Calculations on NaSi2BO6 (#5) with r²SCAN, of the electrons alone, at long wavelengths yield an optical index n of 1.543 and a double refraction of 0.004. With r2SCAN, we obtain for Zr3Nb2GaAl3 (Cmcm) a magnetic moment of 0.0 Bohr magnetons per atom.